{"formula": "Y2S2Te", "sg": "#164", "xc": "DFT (PBEsol)", "directionally averaged hole effective mass (harmonic mean) [m₀]": 0.355, "VRH shear modulus G [GPa]": 24.90, "Young's modulus (Voigt–Reuss–Hill average) [GPa]": 66.41, "elastic constant C11 [GPa]": 93.63, "elastic constant C12 [GPa]": 59.31}
{"formula": "YIn3C3", "sg": "#194", "xc": "HSE06 hybrid DFT", "mean atomic volume [Å³ per atom]": 16.2}
{"formula": "ordered TiCl1.5Br1.5", "sg": "#38", "case": "+1.5% biaxial strain in the (010) plane", "xc": "HSE06+D3(BJ)", "theoretical smallest direct gap [eV]": 1.619}
{"formula": "VSn2PtS8", "sg": "#10", "xc": "HSE03", "remark": "doubtful: the run may have ended in a false, metastable or unconverged electronic or spin state", "theoretical E_gap [eV]": 0.00}
{"formula": "ordered TaNiAl0.5In0.5", "sg": "#115", "xc": "DFT (PBEsol)", "elastic constant C44 [GPa]": 77.85, "Poisson's ratio (Voigt–Reuss–Hill average)": 0.281, "aggregate compressional wave velocity VP [km/s]": 5.182, "isotropic aggregate VS [km/s]": 2.859, "Debye temperature ΘD from the average sound velocity [K]": 373.3}
{"formula": "Hg3S2Se", "sg": "#115", "case": "P-4m2 order with 44% unlike pairs", "xc": "HSE06 hybrid DFT", "remark": "doubtful: it includes the strain energy of another functional's geometry", "relative energy taking the P-4m2 atomic ordering with 22% unlike-species pairs as zero [meV per atom]": 0.666}
{"formula": "Rb4RuO4", "sg": "#12", "xc": "MACE-MPA-0+D3(BJ) (machine-learned potential)", "mean atomic volume [Å³ per atom]": 21.3}
{"formula": "Rb2CdGeSe4", "sg": "#82", "case": "I-4 order with 33% unlike pairs", "xc": "GW (G0W0@r2SCAN)", "theoretical E_gap [eV]": 1.95}
{"formula": "In2Ga5P7", "sg": "#160", "xc": "DFT (PBEsol)", "mean atomic volume [Å³ per atom]": 21.6}
{"formula": "InBi", "sg": "#123", "case": "at 2 GPa", "xc": "r2SCAN meta-GGA", "remark": "doubtful", "average electron speed at the Fermi level [10⁵ m/s]": 9.125}
{"formula": "Nb9S8", "sg": "#1", "xc": "PET-OMat-S (machine-learned potential)", "bulk modulus B0 [GPa]": 108}
{"formula": "ordered TiTaS2.5Se1.5", "sg": "#156", "case": "at 3 GPa", "xc": "rev-vdW-DF2", "density of states within about 0.4 eV of the Fermi energy [states/eV per atom]": 0.398}
{"formula": "Ba2CuO2Cl2", "sg": "#139", "xc": "r2SCAN+rVV10", "E_f [eV atom⁻¹]": -2.43}
{"formula": "FePd2Ni", "sg": "#10", "xc": "DFT (PBEsol)", "min. Pd–1NN distance [angstrom]": 2.608, "maximum first-shell bond length around palladium [angstrom]": 2.676}
{"formula": "La2TiN2Se2", "sg": "I4/mmm", "xc": "r2SCAN meta-GGA", "a [angstrom]": 4.131, "c lattice constant [angstrom]": 15.47, "D_calc [g/cm3]": 6.436, "mean nearest-neighbor separation [angstrom]": 2.425}
{"formula": "Mn4Co3Ni", "sg": "#38", "xc": "HSE06 hybrid DFT", "remark": "doubtful: a missing or small moment may come from starting with too little spin, or none", "density of states within about 0.2 eV of the Fermi energy [states/eV per atom]": 0.534}
{"formula": "Ga3Al3P4Sb2", "sg": "#156", "case": "on the lattice of Ga3Al3P4As2", "xc": "PET-OMAD-S (machine-learned potential)", "VRH shear modulus G [GPa]": 31.39, "Young's modulus (Voigt–Reuss–Hill average) [GPa]": 84.71, "elastic constant C11 [GPa]": 135.6, "elastic constant C12 [GPa]": 74.87, "elastic constant C13 [GPa]": 64.53, "elastic constant C33 [GPa]": 166.7}
{"formula": "Ir4Ni3Ag", "sg": "P-4m2", "xc": "DFT (PBEsol)", "mean atomic volume [Å³ per atom]": 13.1}
{"formula": "Ba2WAuO6", "sg": "#12", "xc": "HSE06 hybrid DFT", "remark": "doubtful: it includes the strain energy of another functional's geometry", "E_f [eV atom⁻¹]": -2.07}
{"formula": "Ti2CoVSi2", "sg": "R3m", "xc": "SevenNet-0 (machine-learned potential)", "VRH shear modulus G [GPa]": 45.63, "Young's modulus (Voigt–Reuss–Hill average) [GPa]": 124.4, "elastic constant C11 [GPa]": 217.1, "elastic constant C12 [GPa]": 150.0, "elastic constant C13 [GPa]": 97.40, "elastic constant C33 [GPa]": 245.4}
{"formula": "ordered Ta1.5Nb0.5Mo", "sg": "#139", "case": "I4/mmm order with 67% unlike pairs", "xc": "optB88-vdW", "remark": "doubtful: it includes the strain energy of another functional's geometry", "E_f [eV atom⁻¹]": -0.12}
{"formula": "CaTa2O6", "sg": "#123", "xc": "HSE06 hybrid DFT", "a [angstrom]": 3.908, "c lattice constant [angstrom]": 7.885, "D_calc [g/cm3]": 6.865, "mean nearest-neighbor separation [angstrom]": 2.033}
{"formula": "NaMoIn2F6", "sg": "#225", "xc": "mBJ", "largest atomic spin magnetic moment [μB]": 2.611}
{"formula": "Sr3HfMn2O9", "sg": "#164", "xc": "HSE06 hybrid DFT", "mean atomic volume [Å³ per atom]": 11.7}